{"formula": "zinc-blende GaAs", "sg": "F4̄3m", "case": "Wᵢ center, charge +2, spin 1, about C3v symmetry, nucleus: As with 4 Ga at 2.46 to 2.55 Å and 1 W at 2.85 Å, 2.85 Å from the atom with the most spin, mean of 3 alike", "xc": "PBEsol on HSE06 geometries", "remark": "the isotropic part lacks core polarization; in a test radical the isotropic part was over 25% off the all-electron value", "isotropic part of the ⁷⁵As hyperfine interaction [MHz]": -2.37, "axial component T of the As-75 hyperfine tensor (A∥ = a_iso + 2T) [MHz]": 6.13}